With r2SCAN meta-GGA, we obtain for Pb substituting for Ga (site 2 of 2) in In2Ga2AlSb5 (C2) (1 in 6) a unit cell dimension a of 6.367 Å, a b-axis lattice constant of 31.87 Å, a lattice parameter c of 4.506 Å, a ⟨d_NN⟩ (dopant site, 4-fold coordination) of 2.962 Å and a per-atom volume change ΔV/V_0 of 2.737 %.

With GGA-PBEsol, we obtain for the (100) surface of Li2Sn5 (P4/mbm) (15.2 Å film) a γ_surf of 0.54 J/m².

Calculations on WSBr (F-43m) with HSE06 hybrid DFT yield a computed largest gap near E_F of 1.894 eV and a computed energy gap between occupied and unoccupied states of 1.894 eV.

Calculations on the (11-20) surface of ZnSiN2 (P3m1) (9.2 Å film) with PBE0@PBE yield an E_vac − E_CBM of 3.37 eV.

Calculations on a neutral Ga-on-Te antisite in a sheet of Ga4TeSeS2 (32-atom cell) with r2SCAN meta-GGA (remark: doubtful) yield a vacuum work function of 5.31 eV.

Calculations on substitutional F on the O site (site 2 of 2) in monoclinic Li2MnO3 (substitution level 1/18) with r2SCAN meta-GGA yield a unit cell dimension a of 4.974 Å, a b-axis lattice constant of 8.489 Å, a lattice parameter c of 5.039 Å, a ⟨d_NN⟩ (dopant site, 6-fold coordination) of 2.113 Å and a per-atom volume change ΔV/V_0 of 1.606 %.

Calculations on substitutional Al on the Si site (next to 2 Ge, 2 Ir and 4 Pt) in IrPtGeSi (Pm) (12.5% Al doping) with r2SCAN+rVV10 yield a DOS near E_F (about ±0.4 eV) of 0.189 states/eV per atom.

Calculations on Ru9Hg3B2C (P-3m1) with GGA-PBE yield a net magnetic moment μ of 0.32 μ_B/atom.

With GGA-PBEsol, we obtain for SnSi2CGe2(11-20) surface (P3m1) (film 3.8 angstroms in thickness) a γ_surf of 0.93 J/m².

Calculations on Hf2TiSiO8 (Imm2) with GGA-PBE yield a m_e* of 1.37 mₑ.

With rev-vdW-DF2, we obtain for a two-dimensional (2D) nanosheet of Sb2SeTe2 (R3m) (number of layers: 1) (remark: doubtful) an E_vac − E_CBM of 4.35 eV.

Calculations on the (100) surface of K2S3 (Cmc21) (10.7 Å film) with GLLB-SC yield a computed lowest direct bandgap of 3.098 eV.

Calculations on ordered HfSnTe0.5S1.5Se2 (P1) with PET-OMat-S (machine-learned potential) yield a bulk modulus K of 9 GPa.

Calculations on CoNi2Si6(10-10) surface (P-3m1) (film 9.8 angstroms in thickness) with GGA-PBEsol yield a vacuum work function of 4.86 eV.

With DFT-LDA, we obtain for Pb3Sn2Se4S (Cm) a mixing energy relative to Pb3Sn2S5 and Pb3Sn2Se5 in the C2/m structure of 3.789 meV atom⁻¹.

Calculations on ordered Sn0.5Si0.5HfO4 (Pm) with r2SCAN+rVV10 (remark: doubtful: it includes the strain energy of another functional's geometry) yield a formation energy of -3.11 eV atom⁻¹.

Experiment gives bulk GaAs0.5Sb0.5 (alloy, F-43m) a band gap of 0.81 eV. With GGA-PBEsol, we obtain for ordered GaAs0.5Sb0.5(11-20) surface (P3m1) (film 8.3 angstroms in thickness) a computed lowest direct bandgap of 1.226 eV.

With DFT-LDA, we obtain for LiPt(11-20) surface (P-6m2) (film 4.1 angstroms in thickness) (remark: doubtful) a DOS near E_F (about ±0.2 eV) of 0.821 states/eV per atom.

Calculations on the (001) surface of orthorhombic BaCl2 (Pnma) (9.4 Å film) with LAK yield a valence band maximum below the vacuum level of 7.29 eV.

With GGA-PBEsol, we obtain for orthorhombic LiMgN(001) surface (film 12.5 angstroms in thickness) a valence band maximum below the vacuum level of 2.87 eV.

Calculations on a neutral vacancy on the La sublattice in LaRu2As2 (I4/mmm) (25-atom supercell) with r2SCAN meta-GGA yield a mean radial displacement of the defect's first coordination shell (positive outward) of 0.019 Å and a largest atomic shift in the host crystal of 0.109 Å.

Calculations on ThAgPO(100) surface (P4/nmm) (film 7.9 angstroms in thickness) with GGA-PBEsol yield a γ_surf of 1.50 J/m².

Calculations on substitutional Sb on the Se site in a sheet of Sn2PtS4Se2 (substitution level 1/6) with RPBE (remark: doubtful) yield a vacuum work function of 5.65 eV.

Calculations on substitutional Se on the Cl site in hexagonal LaCl3 (P63/m) (substitution level 1/18) with GGA-PBEsol yield a M_tot per cell of 1 μ_B and a highest spin moment of any atom of 0.828 μ_B.

With r2SCAN+D3(BJ), we obtain for a sheet of In2TeSe (P3m1) (2 layers) a valence band maximum below the vacuum level of 5.40 eV.

Calculations on CoCu2 (C2/m) with MEAM (force field) yield a bulk modulus K of 173 GPa.

With WC, we obtain for a neutral Si-on-C antisite (site 2 of 2) in Si6GeC5 (P31m) (36-atom simulation cell, with respect to the elemental phases) (remark: doubtful: it includes the strain energy of another functional's geometry) a defect formation enthalpy ΔH_f of 2.11 eV.

Calculations on a film with its surfaces parallel to the (001) planes of IrCo (~9 Å thick ({311} of the parent cubic lattice)) with GGA-PBEsol (remark: doubtful) yield a net magnetic moment μ of 0.74 μ_B/atom.

With PBEsol+D3, we obtain for ordered K2Se0.75S0.25 (Pm-3m) a m_e* of 0.33 mₑ.

Calculations on ZrNbSn4S6Se6 (P3m1) with PET-OMAD-S (machine-learned potential) (remark: doubtful: it includes the strain energy of another functional's geometry) yield a mixing energy relative to NbSn2S3Se3 and ZrSn2S3Se3 in the P3m1 structure of 2.583 meV atom⁻¹.

With r2SCAN meta-GGA, we obtain for a two-dimensional (2D) nanosheet of Hf2ZrS4Se2 (C2/m) (thickness of 2 layers) an E_vac − E_CBM of 5.12 eV.

With SevenNet-l3i5 (machine-learned potential), we obtain for Zr2InC MAX phase(10-10) surface (film 5.8 angstroms in thickness) a γ_surf of 1.51 J/m².